DFT results

LaAcO3 (P3m1) | HSE06 | calculated direct gap Eg^dir: 5.39 eV
Sr4Hf3Si(BO3)8 (R-3) | r2SCAN+rVV10 | bulk modulus B: 120 GPa
Ca2Sn2OsO4(SO4)5 (P1) | r2SCANh (remark: the magnetic order is undecided) | net magnetic moment μ: 0.06 μB per atom
Cu2Zn2Ge3I12 (P-1) | r2SCAN+rVV10 | mass density: 5.15 g/cc | energy relative to competing phases: 17 meV per atom | energy of cohesion: 2.55 eV per atom